First-principles data

According to DFT-r2SCAN, interstitial H in loosely packed, low-density amorphous InGaZnO4 (4.75 g/cm³) (q = -1, hydroxyl with O–Ga = 1.83 Å and O–Zn = 2.01 Å, next O at 1.91 Å from H) (remark: a learned potential made the glass; this method's wavenumbers just missed their lab check) has an ω(O-H), harmonic stretch of 3556 1/cm, a length of the O–H bond of 0.975 Å and a QB(H) of 0.60 e.